{"compound": "tetragonal LiLa₄Cd₃", "space_group": "No. 139", "method": "DFT (r2SCAN)", "lightness (L*)": 79, "CIE a*": 2, "b*": -2, "CIE 1976 a,b chroma": 2}
{"compound": "orthorhombic LaNi₅Sn₂", "space_group": "No. 71", "method": "DFT (r2SCAN)", "lightness (L*)": 76, "CIE a*": 4, "b*": 5, "CIE 1976 a,b chroma": 6}
{"compound": "orthorhombic La₂Pd₂Ge", "space_group": "No. 71", "method": "DFT (r2SCAN)", "lightness (L*)": 76, "CIE a*": -2, "b*": 3, "CIE 1976 a,b chroma": 4}
{"compound": "tetragonal Ti₂Pt₂Au", "space_group": "No. 127", "method": "DFT (r2SCAN)", "lightness (L*)": 78, "CIE a*": -3, "b*": 8, "CIE 1976 a,b chroma": 9}
{"compound": "tetragonal Sc₂AgAl", "space_group": "No. 123", "method": "DFT (r2SCAN)", "lightness (L*)": 79, "CIE a*": 3, "b*": 6, "CIE 1976 a,b chroma": 7}
{"compound": "orthorhombic LaSn₄", "space_group": "No. 74", "method": "DFT (r2SCAN)", "lightness (L*)": 87, "CIE a*": 1, "b*": 2, "CIE 1976 a,b chroma": 3}
{"compound": "orthorhombic Pd₆Cu₂Al", "space_group": "No. 69", "method": "DFT (r2SCAN)", "lightness (L*)": 82, "CIE a*": 1, "b*": 6, "CIE 1976 a,b chroma": 6}
{"compound": "tetragonal Pd₃AgAu₁₂", "space_group": "No. 123", "method": "DFT (r2SCAN)", "lightness (L*)": 80, "CIE a*": 3, "b*": 1, "CIE 1976 a,b chroma": 3}